Calculated properties

When an O atom (bonded to 1 In, 1 Ga and 2 Zn; 2.67 Å from the defect) at interstitial H (charge -1; as H on metal; nearest metals Ga at 1.6 Å, In at 2.7 Å, Ga at 2.7 Å, Ga at 2.9 Å and Zn at 2.9 Å) in amorphous InGaZnO4 of low density (5.24 g/cm³) is calculated with DFT (r2SCAN) (remark: not checked against measurements; a learned potential made the glass; usually not the lowest form at this charge; without the cell's charged background, about 0.2 eV higher per unit of positive charge; with the core hole its sign may differ), the initial-state ΔBE(O 1s) vs. the O mean in the defect-free film is -0.14 eV and the initial-state contribution to the O 1s binding energy shift, referenced to the same atom with no defect present is -0.14 eV.
When an O atom (in C2H6InO3; bonded to 2 O) of the adsorbed product of the step O-InMe2* + O3 → O-InMe(OOOMe)* (earlier: InMe3 binds at O-H and loses Me as CH4) on (101) surface of α-cristobalite SiO2 with a single-silanol density of 4.9 nm⁻² (surface coverage 0.61 nm⁻²) is calculated with r²SCAN+rVV10 (remark: the product may have lower forms), the d_min(O–O) is 1.43 Å, the upper end of the O–O bond-length range is 1.47 Å and the z coordinate relative to the highest non-hydrogen atom of the slab without adsorbate is 2.8 Å.